First-principles data

Task: estimate the HSE06 result for the O interstitial at SiO2/4H-SiC interfaces on the two polar faces (d = 0.3 Å into 4H-SiC, interface 1, 4H-SiC (0001) (Si face)/SiO2, q = 0: bonded to 1 C + 1 Si, q = -2: bonded to 4 Si) (remark: one site in one model; a metastable level; its depth differs with its charge; this method missed its lab check).
Answer: Franck–Condon level for -1 → -2 above the valence band top of 4H-SiC 2.15 eV, energy gained by relaxing the defect in charge state -2 from the geometry of charge state -1 1.09 eV and ΔQ between the relaxed geometries of charge states -1 and -2 1.9 amu^½ Å